{"formula": "SnMnCa2O6(0 1 0) surface", "sg": "P21/c, No. 14", "xc": "r²SCAN+U", "surface energy γ [J m-2]": 1.4}
{"formula": "Sc3SiS2(1 0 3) surface", "sg": "Immm, No. 71", "xc": "DFT-PBEsol", "surface energy γ [J m-2]": 0.8}
{"formula": "MoBi14O24(1 1 0) surface", "sg": "P1, No. 1", "xc": "DFT-r2SCAN", "surface energy γ [J m-2]": 0.2}
{"formula": "ReNbSi(1 1 0) surface", "sg": "Ima2, No. 46", "xc": "DFT-r2SCAN", "surface energy γ [J m-2]": 2.7}
{"formula": "AlBiSeCl4(1 0 3) surface", "sg": "I-4, No. 82", "xc": "r²SCAN+rVV10", "surface energy γ [J m-2]": 0.2}
{"formula": "hexagonal ZrO(10-11) surface", "xc": "DFT-r2SCAN", "surface energy γ [J m-2]": 1.7}
{"formula": "IrFe8(1 0 0) surface", "sg": "I4/mmm, No. 139", "xc": "DFT-r2SCAN", "surface energy γ [J m-2]": 2.5}
{"formula": "trirutile WV2O6(1 1 0) surface", "xc": "DFT-r2SCAN", "surface energy γ [J m-2]": 0.9}
{"formula": "Zn2BeO3", "sg": "Cmc21", "case": "(100) surface", "xc": "DFT-r2SCAN", "surface energy γ [J m-2]": 1.2}
{"formula": "In2Ni2Sc(10-10) surface", "sg": "P-3m1, No. 164", "case": "NM calculation", "xc": "r²SCAN+rVV10", "surface energy γ [J m-2]": 1.6}
{"formula": "GaFe7(0 0 1) surface", "sg": "I4/mmm, No. 139", "xc": "DFT-r2SCAN", "surface energy γ [J m-2]": 2.0}
{"formula": "MgGa2PbAs4", "sg": "I-42m", "case": "(102) surface", "xc": "r²SCAN+rVV10", "surface energy γ [J m-2]": 0.7}
{"formula": "CdAg2GeTe3S(2 2 1) surface", "sg": "Cm, No. 8", "xc": "r²SCAN+rVV10", "surface energy γ [J m-2]": 0.4}
{"formula": "ThBa3Se7(1 0 0) surface", "sg": "Imm2, No. 44", "xc": "r²SCAN+rVV10", "surface energy γ [J m-2]": 0.5}
{"formula": "ordered Zr0.75Ti0.25GeO3(0 1 0) surface", "sg": "Pm, No. 6", "xc": "DFT-r2SCAN", "surface energy γ [J m-2]": 0.7}
{"formula": "Sc5ZrN4", "sg": "C2/m", "case": "(11-2) surface", "xc": "DFT-r2SCAN", "surface energy γ [J m-2]": 1.4}